Calculated properties

monoclinic SnSi10C (space group Pm) was studied in HSE06 hybrid DFT, where its calculated ε(lowest unoccupied) − ε(highest occupied) equals 0.030 eV.

A neutral cadmium-on-ytterbium antisite defect (Cd_Yb) in cubic CdCu4Yb (space group F-43m) (24-atom cell) was studied in r2SCAN meta-GGA, where its average outward movement of the atoms coordinating the defect site equals -0.032 Å and its maximum host-atom displacement equals 0.051 Å.

the beta-LAH(001) surface (10.4 Å film) was studied in HLE16, where its electron affinity equals 2.5 eV.

tetragonal In2Ca2Sr2N (space group I4_1/amd) was studied in MACE-MPA-0 (machine-learned potential), where its C44 equals 33.98 GPa, its Poisson's ratio (Voigt–Reuss–Hill average) equals 0.226, its aggregate compressional wave velocity VP equals 4.144 km s⁻¹, its polycrystalline transverse sound velocity equals 2.466 km s⁻¹ and its Debye temperature from elastic wave velocities equals 269.2 K.

The (100) face of monoclinic GaI2 (digallium tetraiodide) (space group C2) (8.2 Å film) was studied in HSE06 hybrid DFT, where its calculated band gap equals 3.5 eV.

Within r2SCAN meta-GGA, a neutral Al-on-Sb antisite (next to 2 Al and 2 In) in In3AlSb4 (space group C2) (48-atom cell, from the pure elements) (remark: doubtful) is found to have a formation enthalpy of 2.1 eV.

orthorhombic NiPt4Fe5 (space group Pmmm) was studied in EAM (force field), where its shear modulus (VRH average) equals 47.16 GPa, its VRH-averaged elastic modulus E equals 130.6 GPa, its Poisson's ratio (Voigt–Reuss–Hill average) equals 0.385, its aggregate compressional wave velocity VP equals 4.112 km s⁻¹, its polycrystalline transverse sound velocity equals 1.780 km s⁻¹ and its Debye temperature from elastic wave velocities equals 258.1 K.

A neutral missing palladium atom (v_Pd) (site 2 of 4) in orthorhombic Pd3Ba2As3 (space group Immm) (32-atom cell, from the pure elements) was studied in DFT (PBEsol), where its formation enthalpy equals 1.0 eV.